Computed values

At the TASK level, a C dangling bond (backed by three Si) with added OH near the interface of SiO2 on the polar faces of 4H-SiC (0.9 Å into the 4H-SiC from interface 2, the C face, (000-1), of 4H-SiC against SiO2) (remark: one site in one model; one charge is only metastable; a lower structure may be missing; the same calculation in HSE06 missed its lab check) shows a thermodynamic charge-state transition energy (+1/0) measured from the valence band top of 4H-SiC of -0.15 eV.